Computed values

Q: What does DFT (r2SCAN) give for Al at the Cd position (Al(Cd)) (next to 4 Br and 2 S) in monoclinic BrCdS2Sb [No. 12] (1 out of 6)?
A: The a-axis lattice constant is 13.03 Å, the lattice constant b is 4.016 Å, the unit cell dimension c is 9.700 Å, the ⟨dNN⟩ (dopant site, 6-fold coordination) is 2.508 Å and the atomic volume change ΔΩ/Ω0 is 0.087 %.

Q: What does DFT-PBEsol give for Ta at the Hf position (Ta(Hf)) in tetragonal HfN4Ti2Zr [No. 139] (1 out of 4)?
A: The a-axis lattice constant is 4.383 Å, the unit cell dimension c is 8.751 Å, the ⟨dNN⟩ (dopant site, 6-fold coordination) is 2.171 Å and the atomic volume change ΔΩ/Ω0 is -0.643 %.

Q: What does DFT-PBE give for spinel CdIn2O4?
A: The a-axis lattice constant is 9.332 Å.
Measurements on it find a = 9.167 Å (spinel).

Q: What does DFT-PBE give for monoclinic ordered W0.75Mo0.25Si2 [No. 12]?
A: The a-axis lattice constant is 9.095 Å, the lattice constant b is 9.127 Å and the unit cell dimension c is 4.547 Å.